[r2SCAN+rVV10] OH-terminated anatase TiO2(001) (4.7 terminal OH nm⁻²), surface Ti atom (bonded to 5 O, and to O of the adsorbate; 1.5 Å below the adsorbate-free surface's top heavy atom) beside the adsorbed product of the step O-Ti(OMe)3* + H2O → O-Ti(OH)(OMe)2* + MeOH (earlier: Ti(OMe)4 monomer binds at O-H and loses OMe as MeOH), at a coverage of 0.78/nm² (remark: the real surface's full reconstruction is left out; the product may have lower forms): min. Ti-O bond distance = 1.90 Å, length of the longest titanium–oxygen bond = 2.03 Å, r(Ti_surf–O_ads) = 2.00 Å